Simulation summary

[r2SCAN+rVV10] BaLi3Sb2 (C2/m): mean Bader charge (Li) = 0.86 e, mean Bader charge (Ba) = 1.29 e, mean Bader charge (Sb) = -1.93 e
[DFT-r2SCAN] Zn4AgTi3 (Pmmm): mean Bader charge (Ti) = 1.10 e, mean Bader charge (Ag) = -0.45 e, mean Bader charge (Zn) = -0.71 e
[DFT-r2SCAN] Al6IrFe5 (Cmmm): mean Bader charge (Fe) = -1.31 e, mean Bader charge (Ir) = -3.60 e, mean Bader charge (Al) = 1.69 e
[r2SCAN+U] Sn2MnZnO6 (R3): mean Bader charge (Zn) = 1.38 e, mean Bader charge (Mn) = 1.55 e, mean Bader charge (Sn) = 2.52 e, mean Bader charge (O) = -1.33 e
[DFT-r2SCAN] In3AgLa3Ge2 (P-62m): mean Bader charge (La) = 1.38 e, mean Bader charge (Ag) = -0.77 e, mean Bader charge (In) = -0.24 e, mean Bader charge (Ge) = -1.33 e
[DFT-r2SCAN] Ba4Cu (Pm-3m): mean Bader charge (Ba) = 0.40 e, mean Bader charge (Cu) = -1.59 e
[DFT-r2SCAN] Zr2RaF10 (C2/c): mean Bader charge (Ra) = 1.83 e, mean Bader charge (Zr) = 2.88 e, mean Bader charge (F) = -0.76 e
[DFT-r2SCAN] CuAgLa2O2S2 (P-4m2): mean Bader charge (Ag) = 0.27 e, mean Bader charge (La) = 2.06 e, mean Bader charge (Cu) = 0.44 e, mean Bader charge (O) = -1.34 e, mean Bader charge (S) = -1.08 e
[DFT-r2SCAN] Pd2Mg (C2/m): mean Bader charge (Mg) = 1.60 e, mean Bader charge (Pd) = -0.80 e
[DFT-r2SCAN] Zn7Au4Ba3 (C2/m): mean Bader charge (Ba) = 1.27 e, mean Bader charge (Au) = -1.05 e, mean Bader charge (Zn) = 0.05 e
[DFT-r2SCAN] CrLi4SbPo2O12 (P1): mean Bader charge (Li) = 0.90 e, mean Bader charge (Cr) = 2.24 e, mean Bader charge (Sb) = 3.05 e, mean Bader charge (Po) = 2.54 e, mean Bader charge (O) = -1.17 e
[DFT-r2SCAN] Co3Si7 (Im-3m): mean Bader charge (Co) = -1.09 e, mean Bader charge (Si) = 0.47 e
[DFT-r2SCAN] Cr4P3 (Cmcm): mean Bader charge (Cr) = 0.91 e, mean Bader charge (P) = -1.22 e
[r2SCAN+U] double perovskite ReCoBa2O6: mean Bader charge (Ba) = 1.60 e, mean Bader charge (Co) = 1.42 e, mean Bader charge (Re) = 2.79 e, mean Bader charge (O) = -1.24 e
[r2SCAN+rVV10] La6BiTe5 (C2/m): mean Bader charge (La) = 1.51 e, mean Bader charge (Bi) = -1.66 e, mean Bader charge (Te) = -1.48 e
[r2SCAN+U] Zn2CuF6 (Pnnm): mean Bader charge (Cu) = 1.45 e, mean Bader charge (Zn) = 1.53 e, mean Bader charge (F) = -0.75 e